Computed values

| Formula | Space group | Case | Method | Remark | Result | experiment |
|---|---|---|---|---|---|---|
| α-cristobalite O₂Si | P4₁2₁2 | Fe(Si) center, doped with 12.5% iron | hybrid DFT (HSE06) | doubtful | calculated width of the largest electronic gap close to EF 2.345 eV | undoped O2Si (hexagonal, P3121): band gap 8.9 eV (direct) |
| Mo₈Nb₂Ta | C2/m | - | DFT (PBEsol) | - | ΔHf -0.1 eV/atom | - |